Calculated properties

According to r2SCAN, Pb substituting for Si in Zr6FeSi2 (space group P31m) (1 in 6) has a ΔE$_{sub}$ of 1.2 eV.
At the HSE06 level, a N substitutional on Cl (site 2 of 4) in monoclinic Sc$_5$CCl$_8$ (space group C2/m, #12) (1 out of 16) shows a ΔE$_{sub}$ of 1.1 eV.
According to rVV10, an As substitutional on Se (site 1 of 5) in monoclinic Nb$_2$Mo$_2$S$_3$Se$_5$ (space group Cm, #8) (1 out of 15) (remark: doubtful: the cell isn't fully relaxed) has a ΔE$_{sub}$ of 1.4 eV.
At the HSE06 level, a Zn substitutional on Al in rhombohedral Ti$_5$Al$_2$C$_3$ (space group R-3m, #166) (1 out of 8) shows a ΔE$_{sub}$ of 0.8 eV.
At the HSE06 level, a S substitutional on O (5-fold site) in palmierite-type strontium orthovanadate (1 out of 32) shows a ΔE$_{sub}$ of 3.0 eV.
At the PBEsol+D3(BJ)-ATM level, a Se substitutional on O (site 2 of 2) in scandium aluminate perovskite (1 out of 24) shows a ΔE$_{sub}$ of 7.4 eV.
At the r2SCAN level, Hf substituting for Ti (site 1 of 7) in Ti13Nb3 (space group Amm2) (1 in 26) shows a ΔE$_{sub}$ of 0.2 eV.
According to PET-MAD-S 1.6 (machine-learned potential), a Ta substitutional on Pt (11-fold site) in trigonal Pt$_2$Si (diplatinum silicide) (space group P31m, #157) (1 out of 18) has a ΔE$_{sub}$ of 0.3 eV.
According to r2SCAN, Ag substituting for Zn (site 4 of 4) in MgZn2O3 (space group P3m1) (1 in 16) has a ΔE$_{sub}$ of 4.2 eV.
At the optB88-vdW level, a Pb substitutional on In (site 2 of 3) in triclinic In$_5$GaSb$_6$ (space group P1, #1) (1 out of 15) (remark: doubtful: it includes the strain energy of another functional's geometry) shows a ΔE$_{sub}$ of 0.8 eV.
At the PBEsol level, a Ga substitutional on Cd (site 5 of 6) in monoclinic Cd$_6$Se$_5$Te (space group Pm, #6) (1 out of 12) shows a ΔE$_{sub}$ of 0.7 eV.
At the SCAN+rVV10 level, a Cd substitutional on Pd (next to 4 Ag and 8 Pd) in orthorhombic Pd$_3$Ag (space group Cmmm, #65) (1 out of 27) (remark: doubtful: it includes the strain energy of another functional's geometry) shows a ΔE$_{sub}$ of -1.0 eV.
According to PBEsol, a Si substitutional on Al in monoclinic LaNiAl (space group P2$_1$/c, #14) (1 out of 8) has a ΔE$_{sub}$ of -0.8 eV.
At the r2SCAN+SOC level, a Cl substitutional on Se (site 1 of 2) in 3R-niobium diselenide (1 out of 32) (remark: doubtful: it includes the strain energy of another functional's geometry) shows a ΔE$_{sub}$ of -1.2 eV.
At the r2SCAN+rVV10 level, a Mn substitutional on Ni in tetragonal Ti$_2$NiB$_2$ (space group P4/mbm, #127) (1 out of 8) shows a ΔE$_{sub}$ of 0.2 eV.
According to LAK, a Li substitutional on Pt in hexagonal Pt$_2$B (space group P6$_3$/mmc, #194) (1 out of 16) (remark: doubtful: it includes the strain energy of another functional's geometry) has a ΔE$_{sub}$ of -1.1 eV.
According to r2SCAN, a Pd substitutional on Rh (site 1 of 3) in trigonal Zr$_3$MoRh$_2$ (space group P-3m1, #164) (1 out of 12) has a ΔE$_{sub}$ of 0.6 eV.
According to r2SCAN+D3(BJ), In substituting for Ag (site 1 of 3) in Ag5Cu2 (space group R-3m) (1 in 20) (remark: doubtful) has a ΔE$_{sub}$ of -0.3 eV.
According to r2SCAN+rVV10, Ga substituting for Pt in Pt2NiAl3 (space group P-4m2) (1 in 8) (remark: doubtful: it includes the strain energy of another functional's geometry) has a ΔE$_{sub}$ of 2.0 eV.
At the PET-OMat-S (machine-learned potential) level, a Ga substitutional on Al in cubic Co$_2$AlGe (space group Fm-3m, #225) (1 out of 8) shows a ΔE$_{sub}$ of 0.7 eV.
At the PET-OMat-S (machine-learned potential) level, an Au substitutional on Ru in tetragonal MoRu$_2$Ni (space group P4/mmm, #123) (1 out of 16) shows a ΔE$_{sub}$ of 0.7 eV.
At the PET-OMat-S (machine-learned potential) level, a Cu substitutional on Ni in tetragonal LaRhNiSi$_2$ (space group I-4m2, #119) (1 out of 5) shows a ΔE$_{sub}$ of 0.6 eV.
According to PET-OMat-S (machine-learned potential), a Co substitutional on Fe in orthorhombic FeB (iron monoboride) (space group Cmcm, #63) (1 out of 12) has a ΔE$_{sub}$ of 0.1 eV.
According to HSE06, a Bi substitutional on Te (next to 2 Cd and 2 Zn) in orthorhombic CdZn$_3$Se$_2$Te$_2$ (space group Amm2, #38) (1 out of 8) has a ΔE$_{sub}$ of 2.2 eV.